Simulation summary

crystal & symmetry & case & theory & remark & result \\
\hline
Cu$_3$Sn & P6$_3$/mmc, no. 194 & Ga substituting for Cu (GaCu), 1 out of 18 & MACE-MPA-0 (machine-learned potential) & - & substitution energy E$_{sub}$ 0.26 eV \\
gadolinium ditelluride & P4/nmm, no. 129 & (100) slab, slab thickness = 6.6 Å & hybrid DFT (HSE06) & doubtful: it includes the strain energy of another functional's geometry & γ$_{surf}$ 0.67 J/m2 \\